Q: What does r2SCAN+rVV10 give for monoclinic Ag2In2GeS6 (Cc) (anion: S)?
A: The energy of hydrolysis to H2S is 0.05 eV per H₂O.